formula	space group	functional	energy of formation [eV/atom]
PbCdSeTe	P-4m2	r2SCAN	-0.46